DFT results

GGA-PBE run on HgVSe2S, freestanding sheet, cell parameters taken from HgPSe2S finished: calculated smallest valence-to-conduction band gap at the same k-point = 0.359 eV
PET-OMat-S (machine-learned potential) run on ZrCu (Pm-3m) finished: G_VRH = 23.69 GPa, Young's modulus (Voigt–Reuss–Hill average) = 66.48 GPa, elastic stiffness c11 = 126.2 GPa, elastic stiffness c12 = 108.3 GPa, elastic stiffness c44 = 44.35 GPa, Voigt-Reuss-Hill Poisson ratio ν_VRH = 0.403; vs measured: ZrCu (amorphous): shear modulus = 31.25 GPa (metallic glass), Young's modulus = 85.3 GPa (293 K), Poisson's ratio = 0.36 (metallic glass)